{"compound": "freestanding (110)-oriented HfO2 thin film 8 cation layers thick, cut from the ferroelectric orthorhombic Pca2_1 phase", "system": "c is the polar axis, O adatoms bound as peroxide, 1 per 36 Å² on each surface", "method": "one-shot HSE06 on r²SCAN+rVV10 orbitals and geometries", "remark": "not checked against measurements; the k-mesh can miss a band edge", "electron affinity (from the bulk band edge, mean of both faces) [eV]": 1.92}
{"compound": "the aqueous oxidation of the Si-Si bond of SiF3-SiH3 (a cluster model of silicon) by HO2⁻", "system": "3 further explicit waters, etchant at 1 mol/L, multistep oxidation", "method": "PBE0-D3(BJ)/SMD//B3LYP-D4", "remark": "this method missed its lab check", "Gibbs energy of the first transition state relative to the separated reactants (Si-O forms and 2 H transfers, 25 °C) [kJ/mol]": 37.2, "Gibbs energy of the first intermediate relative to the separated reactants (adduct, 25 °C) [kJ/mol]": -60.2, "Gibbs energy of the second transition state relative to the separated reactants (Si-O forms and 3 H transfers, 25 °C) [kJ/mol]": 2.4, "Gibbs energy of the second intermediate relative to the separated reactants (adduct, 25 °C) [kJ/mol]": -26.1, "Gibbs energy of the third intermediate relative to the separated reactants (adduct, 25 °C) [kJ/mol]": -51.7}
{"compound": "amorphous In-Zn oxide (In:Zn = 1:1)", "system": "Zn atom (bonded to 4 O; 3.87 Å from the defect) at an O vacancy holding two H (charge +2; as one H on metal and a hydroxyl; the missing O was bonded to 3 In; nearest metals In at 1.9 Å, In at 2.3 Å, In at 2.7 Å, Zn at 3.3 Å and Zn at 3.4 Å)", "method": "r2SCAN", "remark": "such values missed their lab check; a learned potential made the glass; includes a lasting rearrangement of the glass", "quadrupole coupling C_Q of ⁶⁷Zn [MHz]": 16.4, "field-gradient asymmetry η": 0.66}
{"compound": "hexagonal vanadium(III) nitride", "space_group": "P-6m2, #187", "system": "Rh diffusion via vacancies, N-site substitutional–vacancy pair, vacancy also on the N site", "method": "PBEsol on r²SCAN geometries", "remark": "not checked against measurements; may not be converged with the cell's size; the host rearranges differently round the pair and the lone vacancy", "solute-vacancy binding energy (positive if they attract) [eV]": 1.41}